Simulation summary

Formula	Case	Functional	Remark	Core-level C 1s binding energy (from the vacuum level of the adsorbate-free surface, calibrated to one measured line) [eV]
wurtzite ZnO(10-10) bearing 11.9 F per nm² after fluorination	C atom (in C2H6Al; bonded to 3 H and Al, and to Zn of the surface) of reacted AlMe2Cl (split into C2H6Al (on F, O and Zn) and Cl (on Zn)), coverage 0.75 per nm²	r²SCAN ΔSCF on r²SCAN+rVV10 geometries	its lab check passed, but had no case like this; the surface is metastable, as it has a lower form; other products may be lower	290.20